Computed values

RbMnF₄ [P2₁/c] was studied in r2SCAN+U, where its r.m.s. amplitude of vibration of rubidium parallel to the a axis at 298 K equals 0.151 angstrom, its rms displacement of Rb along the b axis at 298 K equals 0.136 angstrom, its square root of the c-axis mean-square displacement (MSD) of Rb at 298 K equals 0.125 angstrom, its r.m.s. amplitude of vibration of manganese parallel to the a axis at 298 K equals 0.096 angstrom, its rms displacement of Mn along the b axis at 298 K equals 0.088 angstrom and its square root of the c-axis mean-square displacement (MSD) of Mn at 298 K equals 0.085 angstrom.